Simulation summary

Task: estimate the SevenNet-0 (machine-learned potential) result for the (110) face of Nb5IrRh4 [P4/mmm] (slab thickness = 6.0 Å).
Answer: surface energy 1.90 J/m²

Task: estimate the BEEF-vdW result for a substitutional tellurium impurity at the gallium site (site 1 of 2) in monoclinic Ga2S3 (1 out of 24) (remark: doubtful).
Answer: calculated largest Eg near the Fermi energy 0.641 eV
In experiments on undoped Ga2S3 (α, monoclinic, Cc), the optical gap is 3.44 eV.

Task: estimate the rev-vdW-DF2 result for SrMgAu5 [I-4m2] (remark: doubtful: it includes the strain energy of another functional's geometry).
Answer: ΔHf -0.54 eV per atom

Q: What does PBEsol give for the (100) face of Pd2In3 [P4/mbm] (slab thickness = 10.9 Å)?
A: The surface energy is 1.00 J/m².

Q: What does HSE06 give for a neutral Hg-on-Mg antisite in MgHg3Se2Te2 [Cmm2] (32-atom cell)?
A: The calculated largest Eg near the Fermi energy is 0.426 eV and the calculated energy gap between occupied and unoccupied states is 0.426 eV.

Task: estimate the PBEsol result for Mn6Fe3CoGe6 [P312].
Answer: DOS within ~0.4 eV of EF 0.845 states/eV per atom, spin polarization near EF -46.09 %, largest atomic spin magnetic moment 2.861 μB and Mn3Fe2Ge3–Mn3Co2Ge3 mixing energy (P63/mcm endmembers as reference) 9.051 meV/atom

Task: estimate the r²SCAN+D3(BJ)-ATM result for Sn3P4 [R-3m].
Answer: ΔHf 0.03 eV per atom

Task: estimate the PBEsol result for HgZn5Se6 [P1].
Answer: calculated largest Eg near the Fermi energy 0.642 eV and calculated energy gap between occupied and unoccupied states 0.642 eV

Q: What does PBEsol give for neutral nitrogen in an interstitial position in ScTiP [P4/nmm] (48 atoms/cell)?
A: The DOS within ~0.4 eV of EF is 0.759 states/eV per atom.

Q: What does HSE06 give for the (010) surface of Cd2HgS2Se [Imm2] (4.2 Å film)?
A: The calculated smallest valence-to-conduction band gap at the same k-point is 2.419 eV.

Q: What does PBEsol give for the (101) face of Zr4NiAg [P4/mcc] (slab thickness = 8.2 Å)?
A: The surface energy is 1.75 J/m².

Task: estimate the optPBE-vdW result for the (100) surface of YMnPdSi2 [I-4m2] (8.0 Å film).
Answer: work function 4.37 eV